First-principles data

Compound  Space group  Case  Method  Remark  Result  experiment
Se₈SnTaZr₂  -  neutral Vac_Se (site 4 of 8) in a sheet, 36-atom supercell  HSE06  -  N(E) within ~0.4 eV of EF 0.152 states/eV per atom  -
CuPt₂Sc₄Zn  R3̄m  (112̄0) face, film 6.9 angstroms in thickness  r²SCAN  -  E_surf 1.36 J/m2  -
2H-BaNiO3  P63/mmc  Zn substituting for Ni, 1 in 6  HSE06  -  substitution energy 2.69 eV  -
PbSSe₂Sn₂  I4/mmm  (1 1 0) face, film 14.8 angstroms in thickness  PBEsol  -  conduction band minimum below the vacuum level 3.86 eV  -
CsP₂RbZn₂  P3̄m1  (112̄0) face, film 8.1 angstroms in thickness  HLE16  -  conduction band minimum below the vacuum level 1.87 eV  -
Cs2Li2ThSe4  C2/m  neutral Li vacancy, 27-atom cell, from the pure elements  MACE-MPA-0 (machine-learned potential)  -  formation energy E_f 1.95 eV  -
Ta2NbVO10  P-4m2  -  TPSS  -  calculated band gap 2.12 eV  -
Cu₂HgSeSiTe₃  Cm  (0 1 0) face, film 12.8 angstroms in thickness  LDA  doubtful: it includes the strain energy of another functional's geometry  E_surf 0.57 J/m2  -
Ag₅AuGe₂  Amm2  -  r²SCAN  doubtful: it includes the strain energy of another functional's geometry  ΔHf 0.13 eV/atom  -
N₄Ti₆VZr  Amm2  neutral Va_N (next to 5 Ti and 1 V), 24-site supercell, all Δμ = 0 relative to the elemental phases  PBEsol  -  formation energy E_f 4.72 eV  -
tetragonal barium peroxide  I4/mmm  -  DSH  -  calculated maximum gap around the Fermi energy 5.569 eV; calculated energy of the lowest unoccupied state relative to the highest occupied state 5.569 eV  -
Ge₂Mn₃SiZr₃  P6̄2m  (101̄0) face, film 17.0 angstroms in thickness  HSEsol  doubtful  work function 3.57 eV  -
CrHO₂  Cc  neutral Vac_O (site 1 of 2), 32-atom supercell  GW (G0W0 from r²SCAN)  -  calculated maximum gap around the Fermi energy 2.839 eV; calculated energy of the lowest unoccupied state relative to the highest occupied state 2.839 eV  CrHO2 (phase not stated): optical gap 3.0 eV (n-type inner layer of passive film on Cr, pH 8.5 buffer, photocurrent spectroscopy)
AgAuInY  Imm2  -  PBEsol  -  θD^el 197.7 K  -
AuZn  P2₁3  -  r²SCAN  -  lattice constant a 5.027 Å; crystallographic density Dx 13.72 g/cm3; avg. NN distance rNN 2.665 Å; minimum nearest-neighbour distance 2.665 Å  -
Ag₂GeHgS₂Te₂  Fmm2  -  r²SCAN  -  volume per atom 27.7 A^3/atom  -